Ta2W2CN3 (P4/mmm), at 8 GPa; MS2; DOS near EF (about ±0.2 eV) 0.519 states/eV per atom
trigonal TiTaAl2 (#156), +1.2% (0001) biaxial strain; PBE (remark: doubtful: the average over energy may be far from the value at the Fermi level itself, and can even change the other way); DOS near EF (about ±0.4 eV) 0.841 states/eV per atom